First-principles data

When the reaction IrF2* → IrF* + F* on Ir(100) is calculated with rev-vdW-DF2, the stretched Ir-F bond length in the TS geometry (bond breaking) is 2.03 angstrom, the absolute value of the transition-state imaginary frequency, frozen slab is 92 cm^-1, the Bader charge on the adsorbate in the transition state (net) is -0.38 e and the E_ZPE(TS) − E_ZPE(IS) is -0.01 eV.